First-principles data

pair of neutral Ca and Tl atoms in vacuum, lowest-lying state found, measured from the free-atom dissociation limit by scalar-relativistic MP2 (remark: not checked against measurements) → interaction energy (0.9 Å apart) 280.6 eV
an isolated pair of neutral Ga and Pb atoms, lowest electronic state found, relative to the separate atoms by scalar-relativistic MP2 (remark: not checked against measurements; lacks spin-orbit coupling, which matters here) → interaction energy (1.8 Å apart) 4.872 eV, interaction energy (2 Å apart) 1.126 eV, interaction energy (2.2 Å apart) -0.912 eV, interaction energy (2.4 Å apart) -1.761 eV
an isolated pair of neutral W and Tl atoms, lowest electronic state found, relative to the separate atoms by scalar-relativistic r2SCAN (remark: not checked against measurements; lacks spin-orbit coupling, which matters here) → interaction energy (2 Å apart) 4.431 eV, interaction energy (2.2 Å apart) 1.048 eV, interaction energy (2.4 Å apart) -0.608 eV, interaction energy (2.6 Å apart) -1.337 eV
an isolated pair of neutral Nb and Te atoms, lowest electronic state found, relative to the separate atoms by scalar-relativistic LDA (remark: not checked against measurements) → interaction energy (0.8 Å apart) 606.5 eV, interaction energy (0.9 Å apart) 380.2 eV, interaction energy (1 Å apart) 248.3 eV, interaction energy (1.1 Å apart) 165.4 eV, interaction energy (1.2 Å apart) 110.7 eV, interaction energy (1.3 Å apart) 74.24 eV
pair of neutral S and Cu atoms in vacuum, lowest-lying state found, measured from the free-atom dissociation limit by scalar-relativistic ωB97M-V (remark: not checked against measurements) → interaction energy (0.5 Å apart) 892.2 eV, interaction energy (0.6 Å apart) 505.8 eV, interaction energy (0.7 Å apart) 278.3 eV, interaction energy (0.8 Å apart) 157.5 eV, interaction energy (0.9 Å apart) 93.13 eV, interaction energy (1 Å apart) 57.16 eV
an isolated pair of neutral B and P atoms, lowest electronic state found, relative to the separate atoms by scalar-relativistic ωB97M-V (remark: not checked against measurements) → interaction energy (1.3 Å apart) 1.246 eV, interaction energy (1.4 Å apart) -1.101 eV, interaction energy (1.5 Å apart) -2.357 eV
pair of neutral W and Bi atoms in vacuum, lowest-lying state found, measured from the free-atom dissociation limit by scalar-relativistic PBE0 (remark: not checked against measurements) → interaction energy (0.45 Å apart) 8054.3 eV, interaction energy (0.5 Å apart) 5587.1 eV, interaction energy (0.6 Å apart) 2892.7 eV, interaction energy (0.7 Å apart) 1615.6 eV, interaction energy (0.8 Å apart) 943.9 eV, interaction energy (0.9 Å apart) 572.5 eV
pair of neutral Al and Rb atoms in vacuum, lowest-lying state found, measured from the free-atom dissociation limit by scalar-relativistic r2SCAN (remark: not checked against measurements) → interaction energy (1.1 Å apart) 73.46 eV, interaction energy (1.2 Å apart) 51.39 eV, interaction energy (1.3 Å apart) 35.81 eV, interaction energy (1.4 Å apart) 24.98 eV, interaction energy (1.5 Å apart) 17.53 eV, interaction energy (1.6 Å apart) 12.41 eV
pair of neutral Be and Rh atoms in vacuum, lowest-lying state found, measured from the free-atom dissociation limit by scalar-relativistic Hartree-Fock (remark: not checked against measurements) → interaction energy (0.125 Å apart) 8314.6 eV, interaction energy (0.15 Å apart) 6018.4 eV, interaction energy (0.2 Å apart) 3542.6 eV, interaction energy (0.25 Å apart) 2295.3 eV, interaction energy (0.3 Å apart) 1535.3 eV, interaction energy (0.35 Å apart) 1048.1 eV
pair of neutral In and Bi atoms in vacuum, lowest-lying state found, measured from the free-atom dissociation limit by scalar-relativistic ωB97M-V (remark: not checked against measurements) → interaction energy (0.4 Å apart) 8845.3 eV, interaction energy (0.45 Å apart) 6210.8 eV, interaction energy (0.5 Å apart) 4516.8 eV, interaction energy (0.6 Å apart) 2554.6 eV, interaction energy (0.7 Å apart) 1488.3 eV, interaction energy (0.8 Å apart) 897.3 eV
an isolated pair of neutral Na and Pt atoms, lowest electronic state found, relative to the separate atoms by scalar-relativistic PBE0 (remark: not checked against measurements) → interaction energy (0.6 Å apart) 701.7 eV, interaction energy (0.7 Å apart) 411.3 eV, interaction energy (0.8 Å apart) 252.0 eV
pair of neutral Cr and Kr atoms in vacuum, lowest-lying state found, measured from the free-atom dissociation limit by scalar-relativistic CCSD(T) (remark: not checked against measurements) → interaction energy (0.9 Å apart) 193.1 eV, interaction energy (1 Å apart) 123.9 eV, interaction energy (1.1 Å apart) 81.72 eV, interaction energy (1.2 Å apart) 54.09 eV, interaction energy (1.3 Å apart) 36.42 eV, interaction energy (1.4 Å apart) 24.75 eV
pair of neutral Ni and Hf atoms in vacuum, lowest-lying state found, measured from the free-atom dissociation limit by scalar-relativistic MP2 (remark: not checked against measurements; lacks spin-orbit coupling, which matters here; far from CCSD(T), as second order isn't enough) → interaction energy (1.3 Å apart) 22.16 eV, interaction energy (1.4 Å apart) 10.55 eV, interaction energy (1.6 Å apart) -0.460 eV, interaction energy (1.8 Å apart) -4.511 eV
an isolated pair of neutral B and S atoms, lowest electronic state found, relative to the separate atoms by scalar-relativistic MP2 (remark: not checked against measurements) → interaction energy (1.3 Å apart) -2.546 eV, interaction energy (1.4 Å apart) -4.731 eV
an isolated pair of neutral Ti and Zn atoms, lowest electronic state found, relative to the separate atoms by scalar-relativistic Hartree-Fock (remark: not checked against measurements) → interaction energy (0.2 Å apart) 11988.1 eV, interaction energy (0.25 Å apart) 7278.6 eV, interaction energy (0.3 Å apart) 4695.1 eV, interaction energy (0.35 Å apart) 3202.5 eV, interaction energy (0.4 Å apart) 2285.7 eV, interaction energy (0.45 Å apart) 1635.7 eV
pair of neutral H and Ru atoms in vacuum, lowest-lying state found, measured from the free-atom dissociation limit by scalar-relativistic ωB97M-V (remark: not checked against measurements) → interaction energy (0.25 Å apart) 580.7 eV, interaction energy (0.3 Å apart) 401.0 eV, interaction energy (0.35 Å apart) 284.6 eV, interaction energy (0.4 Å apart) 204.4 eV, interaction energy (0.45 Å apart) 147.9 eV, interaction energy (0.5 Å apart) 107.8 eV
an isolated pair of neutral Si and Cs atoms, lowest electronic state found, relative to the separate atoms by scalar-relativistic CCSD(T) (remark: not checked against measurements) → interaction energy (2.2 Å apart) 1.685 eV, interaction energy (2.4 Å apart) 0.532 eV, interaction energy (2.6 Å apart) -0.498 eV, interaction energy (2.8 Å apart) -1.152 eV
isolated neutral Br–Br atom pair, lowest-lying state found, measured from the free-atom dissociation limit by scalar-relativistic Hartree-Fock (remark: not checked against measurements) → interaction energy (0.3 Å apart) 7908.1 eV, interaction energy (0.35 Å apart) 5330.9 eV, interaction energy (0.4 Å apart) 3726.1 eV, interaction energy (0.45 Å apart) 2653.5 eV, interaction energy (0.5 Å apart) 1955.2 eV, interaction energy (0.6 Å apart) 1103.1 eV
pair of neutral Br and Zr atoms in vacuum, lowest-lying state found, measured from the free-atom dissociation limit by scalar-relativistic ωB97M-V (remark: not checked against measurements) → interaction energy (1.3 Å apart) 54.29 eV, interaction energy (1.4 Å apart) 35.46 eV, interaction energy (1.5 Å apart) 22.38 eV, interaction energy (1.6 Å apart) 13.45 eV, interaction energy (1.8 Å apart) 3.112 eV, interaction energy (2 Å apart) -1.604 eV
pair of neutral La and Au atoms in vacuum, lowest-lying state found, measured from the free-atom dissociation limit by scalar-relativistic LDA (remark: not checked against measurements) → interaction energy (1.5 Å apart) 31.56 eV, interaction energy (1.6 Å apart) 18.93 eV, interaction energy (1.8 Å apart) 5.428 eV, interaction energy (2 Å apart) -0.459 eV, interaction energy (2.2 Å apart) -2.916 eV, interaction energy (2.4 Å apart) -3.842 eV
pair of neutral Sc and Fe atoms in vacuum, lowest-lying state found, measured from the free-atom dissociation limit by scalar-relativistic CCSD(T) (remark: not checked against measurements) → interaction energy (0.25 Å apart) 6326.6 eV, interaction energy (0.3 Å apart) 4056.9 eV, interaction energy (0.35 Å apart) 2715.8 eV, interaction energy (0.4 Å apart) 1899.9 eV, interaction energy (0.45 Å apart) 1383.0 eV, interaction energy (0.5 Å apart) 1026.0 eV
pair of neutral Rh and I atoms in vacuum, lowest-lying state found, measured from the free-atom dissociation limit by scalar-relativistic Hartree-Fock (remark: not checked against measurements) → interaction energy (1.4 Å apart) 49.86 eV, interaction energy (1.5 Å apart) 32.35 eV, interaction energy (1.6 Å apart) 20.94 eV, interaction energy (1.8 Å apart) 8.405 eV, interaction energy (2 Å apart) 2.596 eV, interaction energy (2.2 Å apart) -0.155 eV
an isolated pair of neutral Kr and Pt atoms, lowest electronic state found, relative to the separate atoms by scalar-relativistic ωB97M-V (remark: not checked against measurements; lacks spin-orbit coupling, which matters here) → interaction energy (1.8 Å apart) 5.060 eV, interaction energy (2 Å apart) 1.387 eV, interaction energy (2.2 Å apart) 0.139 eV, interaction energy (2.4 Å apart) -0.157 eV, interaction energy (2.6 Å apart) -0.133 eV
an isolated pair of neutral F and Hg atoms, lowest electronic state found, relative to the separate atoms by scalar-relativistic MP2 (remark: not checked against measurements) → interaction energy (1.2 Å apart) 30.22 eV, interaction energy (1.3 Å apart) 17.44 eV, interaction energy (1.4 Å apart) 9.492 eV, interaction energy (1.5 Å apart) 4.638 eV, interaction energy (1.6 Å apart) 1.741 eV, interaction energy (1.8 Å apart) -0.830 eV
pair of neutral Ge and Mo atoms in vacuum, lowest-lying state found, measured from the free-atom dissociation limit by scalar-relativistic r2SCAN (remark: not checked against measurements) → interaction energy (2.2 Å apart) -1.696 eV
pair of neutral Xe and Tl atoms in vacuum, lowest-lying state found, measured from the free-atom dissociation limit by scalar-relativistic MP2 (remark: not checked against measurements) → interaction energy (0.45 Å apart) 6495.9 eV, interaction energy (0.5 Å apart) 4729.5 eV, interaction energy (0.6 Å apart) 2664.6 eV, interaction energy (0.7 Å apart) 1555.7 eV, interaction energy (0.9 Å apart) 604.5 eV, interaction energy (1 Å apart) 386.5 eV
pair of neutral Al and Ta atoms in vacuum, lowest-lying state found, measured from the free-atom dissociation limit by scalar-relativistic PBE0 (remark: not checked against measurements) → interaction energy (0.25 Å apart) 8967.4 eV, interaction energy (0.3 Å apart) 5684.1 eV, interaction energy (0.35 Å apart) 3788.5 eV, interaction energy (0.4 Å apart) 2632.5 eV, interaction energy (0.45 Å apart) 1880.4 eV, interaction energy (0.5 Å apart) 1362.6 eV
pair of neutral K and Rh atoms in vacuum, lowest-lying state found, measured from the free-atom dissociation limit by scalar-relativistic CCSD(T) (remark: not checked against measurements; less sure, as one determinant describes the pair poorly) → interaction energy (0.3 Å apart) 6007.9 eV, interaction energy (2.2 Å apart) -0.261 eV
pair of neutral Y and Re atoms in vacuum, lowest-lying state found, measured from the free-atom dissociation limit by scalar-relativistic PBE0 (remark: not checked against measurements; lacks spin-orbit coupling, which matters here) → interaction energy (1.8 Å apart) 1.436 eV, interaction energy (2 Å apart) -1.230 eV, interaction energy (2.2 Å apart) -2.127 eV
pair of neutral C and Ir atoms in vacuum, lowest-lying state found, measured from the free-atom dissociation limit by scalar-relativistic MP2 (remark: not checked against measurements; lacks spin-orbit coupling, which matters here; far from CCSD(T), as second order isn't enough) → interaction energy (1.4 Å apart) -5.960 eV
pair of neutral S and Ar atoms in vacuum, lowest-lying state found, measured from the free-atom dissociation limit by scalar-relativistic r2SCAN (remark: not checked against measurements) → interaction energy (2.8 Å apart) 0.146 eV, interaction energy (3 Å apart) 0.053 eV, interaction energy (3.25 Å apart) 0.005 eV
pair of neutral S and I atoms in vacuum, lowest-lying state found, measured from the free-atom dissociation limit by scalar-relativistic MP2 (remark: not checked against measurements) → interaction energy (1.6 Å apart) 10.87 eV, interaction energy (1.8 Å apart) 2.236 eV, interaction energy (2 Å apart) -1.184 eV, interaction energy (2.2 Å apart) -2.210 eV